[GGA-PBE] CaCuP [P63/mmc], Ni substituting for Cu, 1 in 8: density of states within about 0.4 eV of the Fermi energy = 0.152 states/eV per atom
[r²SCAN+D3(BJ)] Bi2Sb2SeTe5 [Pm]: electron effective mass m* = 0.16 m0
[HSE06@PBE] HfSiC₂ [R3m, No. 160], (11-20) face, 6.6 Å thick film: calculated direct gap Eg,dir = 1.647 eV
[PBE+D3] SnSSe [Cm, No. 8]: orientationally averaged effective hole mass (harmonic average) = 0.627 m0
[revPBE] Co2ZrSi2 [I4/mmm]: density of states within about 0.4 eV of the Fermi energy = 0.569 states/eV per atom
[GGA-PBE] FeYAsS [P4/nmm, No. 129]: density of states within about 0.2 eV of the Fermi energy = 0.570 states/eV per atom, spin polarization around the Fermi energy = -52.33 %, largest on-site spin moment = 1.869 μB
[GGA-PBEsol] In₂AlSb₂As [Imm2, No. 44], (100) face, 6.6 Å thick film: conduction band minimum below the vacuum level = 4.6 eV
[GGA-PBEsol] CdO [P4₂/mnm, No. 136], (100) face, 6.1 Å thick film: conduction band minimum below the vacuum level = 4.9 eV